Formula	Symmetry	Case	Theory	Frequency of the lowest Γ-point optical mode (negative values denote imaginary frequencies) [cm-1]
As1 K1 Mg1	P4/nmm, #129	lattice parameters set to KMgSb values	PET-OMat-S (machine-learned potential)	69.43